With the study of a defect in HSE06 (with r²SCAN's lattice and size correction), we obtain for Ga on Ca's site in calcium-ferrite-type CaGa2O4 [Pnma] a defect's donor level by HSE06, below the conduction-band bottom of 1.01 eV, a defect's acceptor level by HSE06, above the valence-band top of 4.08 eV and a defect's deepest level by HSE06, from the nearer band edge of 1.01 eV.
Calculations on an interstitial Zn atom in wurtzite indium monophosphide with the study of a defect in HSE06 (with r²SCAN+rVV10's lattice and size correction) yield a defect's donor level by HSE06, below the conduction-band bottom of 0.36 eV and a defect's deepest level by HSE06, from the nearer band edge of 0.68 eV.
With the study of a defect in HSE06 (in r²SCAN's lattice), we obtain for Co incorporated on the Zn sublattice in wurtzite zinc monoxide a defect's donor level by HSE06, below the conduction-band bottom of 1.54 eV and a defect's deepest level by HSE06, from the nearer band edge of 0.99 eV.
With a hydrogen-like model (on r²SCAN+rVV10's band mass), we obtain for Te incorporated on the Bi sublattice in Ba4Bi2O [I4mm] (remark: a hydrogen-like estimate) a defect's donor level by HSE06, below the conduction-band bottom of 0.01 eV and a defect's deepest level by HSE06, from the nearer band edge of 0.01 eV.